{"compound": "NaLiAl2O4", "space_group": "C2221", "method": "PBEsol", "hole eff. mass (directional harmonic avg.) [mₑ]": 2.672, "GH [GPa]": 42.95, "isotropic Young's modulus in the Voigt–Reuss–Hill (VRH) scheme [GPa]": 110.2, "ν_VRH": 0.284, "polycrystalline longitudinal sound velocity [km s⁻¹]": 7.324}
{"compound": "Cd2STe", "space_group": "P-4m2", "method": "PET-OMat-S (machine-learned potential)", "frequency of the lowest Γ-point optical mode (negative values denote imaginary frequencies) [cm^-1]": 42.81}